crystal  system  theory  remark  result
reaction NH3* → NH2* + H* on Ru(0001) precovered with 2.9 tmm per nm²  1.02 nm² cell, tmm: trimethylenemethane  harmonic transition-state theory on RPBE//rev-vdW-DF2  -  300 °C reverse rate constant per site at unit coverages, log10(k/s⁻¹) 1.9; log₁₀ of the reaction probability per gas-surface collision at 300 °C, without blocking by the layer -17.7
adsorbate-free β-Ga2O3(010)  F atom (in C5HF6O2; bonded to C; F-C 1.35 Å; one of 3 alike) of reacted hexafluoroacetylacetone (enol) (split into C5HF6O2 (on Ga and O) and H (on O)), 0.73 nm⁻² coverage  r2SCAN ΔSCF on r2SCAN+rVV10 geometries  not checked against measurements; the surface is metastable, as it has a lower form; other products may be lower  F 1s binding energy shift relative to F bonded to C in gas-phase hexafluoroacetylacetone (1.35 Å from its heavy neighbor) -1.11 eV; initial-state part of the F 1s shift (relative to F bonded to C in gaseous Hhfac, 1.35 Å from its heavy neighbour) -0.15 eV; final-state (screening) part of the F 1s shift (relative to F bonded to C in gaseous Hhfac, 1.35 Å from its heavy neighbour) -0.96 eV
the fcc Rh(001) / 6.9 C atoms per nm² / fcc Rh(001) junction  listed from the bottom up, close-packed rows parallel  DFT (PBEsol)  the same calculation in r2SCAN missed its lab check; an idealized interface  separation energy per unit area at the weakest plane 4.12 J/m2
two-atom system of uncharged Kr and Bi in free space  vs. Ecm, classical scattering on the repulsive part of V(r), lowest state found  scalar-relativistic PBE0  not checked against measurements  transport cross-section σtr at E = 100 eV 5.77 Å²; transport cross-section σtr at E = 300 eV 3.59 Å²; transport cross-section σtr at E = 1000 eV 2.02 Å²; transport cross-section σtr at E = 3000 eV 1.10 Å²